Simulation summary

## K2PbSiTe4 (C2/m)
r2SCAN meta-GGA results
near-Fermi-level density of states (DOS, window half-width ≈ 0.2 eV): 0.438 states/eV per atom

## LaCo2B2 (I4/mmm)
GGA-PBEsol results
formation enthalpy: -0.5 eV per atom

## dicalcium nitride(11-20) slab (R-3m), 3.6 Å film
r2SCAN meta-GGA results
near-Fermi-level density of states (DOS, window half-width ≈ 0.2 eV): 0.348 states/eV per atom

## AgCa(100) slab (Cmcm), 6.2 Å film
PBE+D3(BJ) results
E_surf: 0.9 J m⁻²